First-principles data

With PBEsol, we obtain for a (010)-oriented surface of B4N3P (#8) (thickness t = 5.5 Å) (remark: doubtful: the cells may differ in a second way, such as a distortion that only some of them made, so their differences needn't come from the stated change) a VBM depth below vacuum of 5.73 eV.
Calculations on a (11-20)-oriented surface of ordered Mg2Si0.5Ge0.5 (#166) (thickness t = 6.7 Å) with PBE (remark: doubtful: it includes the strain energy of another functional's geometry) yield an E_surf of 0.84 J/m².
Calculations on ordered PdGe0.5Si0.5 (#31) with PET-OMAD-S (machine-learned potential) (remark: without LO-TO splitting) yield a top zone-centre optical mode of 361 cm-1.
Calculations on the (110) surface of Hf2MnCo (P4/mmm) (6.6 Å film) with PBEsol (remark: doubtful) yield a density of states N(E) averaged over approximately EF ± 0.2 eV of 1.550 states/eV per atom.
With PBEsol, we obtain for a (010)-oriented surface of PtCoTi2Si2 (#11) (thickness t = 5.6 Å) a mean NN distance of 2.387 Å, a film thickness (nucleus to nucleus) of 4.210 Å and a shortest interatomic distance of 2.258 Å.
Calculations on an antimony-for-gallium substitution (Sb_Ga) in AlGaIn3P5 (#160) (sublattice concentration 1/4) with PBEsol yield a substitution energy of 1.97 eV.
Calculations on an antimony-for-silicon substitution (Sb_Si) in beta-Si3N4 (#176) (sublattice concentration 1/12) with MS2 (remark: doubtful) yield a total spin moment ms of the cell of 0.500 Bohr magnetons and a maximum local spin moment of 0.091 Bohr magnetons.
With HSE06, we obtain for an isolated sheet of Pt3SSe5 (#157) (3 layers thick) a calculated direct gap Eg,dir of 0.319 eV.
Calculations on a cobalt-for-iron substitution (Co_Fe) in ε-FeSi (25% Co-doped) with PBE0 (remark: doubtful: the moment doesn't fit the electron count, so bands are partly filled on this k-mesh) yield a calculated occupied-unoccupied gap of 0.000 eV, a total spin moment ms of the cell of 3.667 Bohr magnetons and a maximum local spin moment of 1.565 Bohr magnetons.
Calculations on GaAlSe3 (Cc) with GW (G₀W₀@PBE) yield a calculated bandgap of 2.60 eV.
Calculations on CdMgS2O8 (#38) with r²SCAN yield a unit-cell parameter a of 6.550 Å, a lattice parameter b of 6.555 Å and a c-axis lattice parameter of 6.568 Å.
With PBEsol, we obtain for the (110) surface of La3PTe2 (I4/mmm) (12.7 Å film) (remark: doubtful) a N(EF) of 0.374 states/eV per atom.
Calculations on a (100)-oriented surface of MnP (#62) (thickness t = 5.1 Å) with PBEsol yield an E_surf of 2.86 J/m².
Calculations on a (10-10)-oriented surface of ε-TaN (#189) (thickness t = 12.0 Å) with PBEsol yield a mean NN distance of 2.075 Å, a film thickness (nucleus to nucleus) of 10.12 Å and a shortest interatomic distance of 2.039 Å.
With PW91, we obtain for a tin-for-phosphorus substitution (Sn_P) in Al3PSb2 (#8) (sublattice concentration 1/5) a calculated largest gap near EF of 0.834 eV and a calculated occupied-unoccupied gap of 0.000 eV.
With PET-OMAD-S (machine-learned potential), we obtain for ordered PdTe0.25Se1.75 (#156) a transverse sound velocity vt of the polycrystalline aggregate of 1.647 km/s and a θD from elastic constants of 204.7 K.